Computed values

Formula & Symmetry & Case & Functional & Remark & Result \\
\hline
Al$_3$Zr & I4/mmm, No. 139 & cleavage on the (001) plane, D0₂₃, asymmetric Al termination with 1 and 2 Al per surface cell on the two faces, cut spacing 2.14 Å & r2SCAN & not checked against measurements; r2SCAN probably overstates the clean faces' magnetism & relaxed work of separation W$_{sep}$ in the 1×1 surface cell (both surfaces combined) 3.39 J/m2; rigid decohesion energy (sum over both surfaces, no relaxation) 3.46 J/m2; ideal cleavage strength (rigid separation) 21.2 GPa; displacement jump at peak traction 0.67 Å; unrelaxed cleavage energy per broken bond 0.43 eV \\
AuCu & P4/mmm, No. 123 & cleavage on the (110) plane, L10 structure, with a stepped cut in a cell of 2.84 × 7.18 Å & r2SCAN+rVV10 on r2SCAN geometries & not checked against measurements & relaxed work of separation W$_{sep}$ for the lowest-energy structure found with r2SCAN (both surfaces combined) 3.20 J/m2 \\
CaO & Fm$\bar{3}$m, No. 225 & cleavage on the (110) plane, stepped cleavage surface, 4.79 Å × 6.78 Å surface cell & HSE06 on r2SCAN geometries & not checked against measurements & relaxed work of separation W$_{sep}$ for the lowest-energy structure found with r2SCAN (both surfaces combined) 2.32 J/m2 \\
SiC & P63mc & cleavage on the (0001) plane, wurtzite structure, cut between atomic planes 1.90 Å apart, with Si outermost on one side and C on the other & PBEsol on rescaled r2SCAN geometries & not checked against measurements; may depend on the slab's thickness & relaxed work of separation W$_{sep}$ in the 1×1 surface cell (both surfaces combined) 7.49 J/m2; rigid decohesion energy (sum over both surfaces, no relaxation) 7.98 J/m2 \\